DFT results

orthorhombic SnIr2O6 [Cmmm]; r2SCAN+rVV10; net magnetic moment μ 0.00 μB per atom
BiAl3Te3 [Cm], (021) surface; r2SCAN+rVV10 (remark: may be polar); surface energy σ 0.58 J/m²
cubic Nb12CrMn3 [Fm-3]; r²SCAN; formation energy 0.01 eV/atom
Ag3InGeO5 [P-1]; r²SCAN; mean atomic volume 13.6 Å³/atom
monoclinic RuTaO5 [P2_1/c]; r2SCAN+rVV10; calculated bandgap energy 0.26 eV
orthorhombic LiZr10CoPd10Pb10 [C222], (130) slab; GGA-PBEsol; surface energy σ 1.56 J/m²
tetragonal Rh5As4P [P4/mmm]; r2SCAN+rVV10; mean atomic volume 15.7 Å³/atom
orthorhombic Zn2HfO4 [Pbca]; r²SCAN; D_calc 7.81 g/cm^3; energy relative to competing phases 90 meV/atom; cohesive energy (E_coh) 5.43 eV/atom